Computed values

[GGA-PBEsol] half-Heusler HfNiPb: formation energy = -0.39 eV/atom
[GGA-PBEsol] Ti3WSi8 (space group Amm2): formation energy = -0.37 eV/atom